First-principles data

When Ag2SrTe2 in P-3m1 is calculated with WC (remark: without LO-TO splitting), the highest zone-center phonon frequency is 137 cm⁻¹.